With HSE, we obtain for HfSiCSn (No. 160) (on the lattice of GeSiCSn) a density of states within about 0.2 eV of the Fermi level of 0.500 states/eV per atom and a mean Fermi velocity of 2.168 10⁵ m/s.